DFT results

- orthorhombic Ti₄BC (space group Imma), P = 16 GPa: AM05 electronic density of states near the Fermi level (within about 0.4 eV) 0.673 states/eV per atom
- orthorhombic PuCoC₂ (space group Amm2), biaxially strained by +2.25% in the (001) plane, cell otherwise fixed: CHGNet 0.3.0 (machine-learned potential) lowest zone-center optical phonon frequency (negative if imaginary) 116.8 cm-1
- orthorhombic TaNbMn (space group Imma): r2SCAN electronic density of states near the Fermi level (within about 0.2 eV) 0.734 states/eV per atom, spin polarization near the Fermi level 33.06 %, maximum local spin moment 1.735 Bohr magnetons
- cubic Ba₂NiO₄ (space group Fd-3m): SevenNet-l3i5 (machine-learned potential) (remark: without LO-TO splitting) highest-frequency Γ mode without LO–TO splitting 572 cm-1
- orthorhombic Fe₂Mn (space group Cmcm): MEAM (force field) B_0 152 GPa
- HfTi3C3Si (space group R3m): r2SCAN electronic density of states near the Fermi level (within about 0.2 eV) 0.270 states/eV per atom
- trigonal BaVAsO₆ (space group P-31m): HSE06 density 4.901 g cm⁻³, avg. NN distance r_NN 1.939 Å, length of lattice vector a 4.948 Å, lattice parameter c 11.48 Å
- KAlSnPbO6 (space group R3): MACE-MPA-0 (machine-learned potential) enthalpy of formation -1.81 eV per atom
- trigonal V₆O (space group P-31m): PBEsol enthalpy of formation -0.47 eV per atom
- orthorhombic BaAuSn (space group Pnma): PBEsol (remark: without LO-TO splitting) highest-frequency Γ mode without LO–TO splitting 140 cm-1
- rhombohedral In₃Al₂As₂Sb₃ (space group R3m), -1% (0001) biaxial strain: r2SCAN length of lattice vector a 4.340 Å, lattice parameter c 54.51 Å, density 5.118 g cm⁻³, avg. NN distance r_NN 2.650 Å, shortest Sb–neighbor distance in the first coordination shell 2.661 Å, distance from Sb to its farthest first-shell neighbor 2.803 Å
- orthorhombic MgYNO (space group Pca2₁), cell parameters taken from MgLaNO: PBEsol (remark: doubtful) directional harmonic mean hole mass ⟨1/m_h*⟩⁻¹ 0.811 m0